Simulation summary

[PET-MAD-S 1.6 (machine-learned potential)] trigonal Pt₂SSeTe₂ (P3̄m1, no. 164), Br replacing S, 1 in 6 (remark: doubtful: it includes the strain energy of another functional's geometry): substitution energy E_sub = 0.21 eV